Cu7V10Mg(001) in C2/m; r2SCAN meta-GGA; work function 3.72 eV
Ti13Pt2N12(0001) in R-3m; r2SCAN meta-GGA; work function 4.31 eV
Be4CuPt(100) in F-43m; r2SCAN meta-GGA; work function 4.79 eV
TaPd2 in Immm, (110) surface; r2SCAN meta-GGA; work function 4.78 eV
AlGd(120) in Pbcm; r2SCAN meta-GGA; work function 2.85 eV
Nb8NaC6S4(001) in P2/m; r2SCAN meta-GGA; work function 1.53 eV
Ti2ReBe in Pmma, (001) surface; GGA-PBEsol; work function 3.83 eV
Be2SmSi2(112) in I4/mmm; r2SCAN meta-GGA; work function 4.07 eV
AlRh2Mg2(001) in I4/mmm; r2SCAN meta-GGA; work function 2.73 eV
Na2Ti6C3O6 in C2/m, (001) surface; r2SCAN meta-GGA; work function 1.70 eV
CoReB(210) in Pnma, ISPIN = 1; r2SCAN meta-GGA; work function 5.23 eV
Zn4Cu2LaCa3Sr2Si6(10-1) in C2/m; r2SCAN meta-GGA; work function 3.61 eV
AlB2-type YB2(21-31); r2SCAN meta-GGA; work function 2.92 eV
Zr3ON(0001) in R-3; r2SCAN meta-GGA; work function 4.15 eV
Pt4Ni7Te(001) in I4/mmm; r2SCAN meta-GGA; work function 4.38 eV
Hg5Pd3La2(231) in Ibam; r2SCAN meta-GGA; work function 3.66 eV
GaNb3Si5(02-21) in P3121; r2SCAN meta-GGA; work function 4.34 eV
Ru4CaNa2P4(001) in I4/mmm; r2SCAN meta-GGA; work function 1.92 eV
WB4(01-12) in R-3m; r²SCAN+rVV10; work function 4.99 eV
Al2TaLi(001) in P4/mmm; GGA-PBEsol; work function 3.08 eV
NbTi5C6(131) in C2/m; r2SCAN meta-GGA; work function 4.19 eV
Ac(331) in Fm-3m; r2SCAN meta-GGA; work function 2.82 eV
ScCa2O3(001) in Immm; r2SCAN meta-GGA; work function 3.38 eV
AlPt4(121) in I4/m; r2SCAN meta-GGA; work function 5.41 eV